Calculations on Li₂Mg₄Pd₄GeSb₃ (Cmm2) with r²SCAN+rVV10 yield a formation energy from the elements of -0.62 eV atom⁻¹.

With r²SCAN+rVV10, we obtain for Ag₂SiTe₂Se (Cmc2₁) a formation energy from the elements of -0.12 eV atom⁻¹.

Calculations on CaMg₂Sb₂ (P-3m1) with HSE yield a formation energy from the elements of -0.85 eV atom⁻¹.

Calculations on Y2InZrN2 (P63/mmc) with GGA-PBEsol yield a formation energy from the elements of -1.42 eV atom⁻¹.

Calculations on Rb₆BaSnNb₆O₂₁ (R3) with r²SCAN yield a formation energy from the elements of -2.67 eV atom⁻¹.

Calculations on CoMnSe2 (P-4m2) with r²SCAN yield a formation energy from the elements of -0.61 eV atom⁻¹.

Calculations on Cs3KRe2N6 (Cmc21) with r²SCAN yield a formation energy from the elements of -0.48 eV atom⁻¹.

Calculations on Ti₆O₉(BO₃)N (P-6) with r²SCAN yield a formation energy from the elements of -2.97 eV atom⁻¹.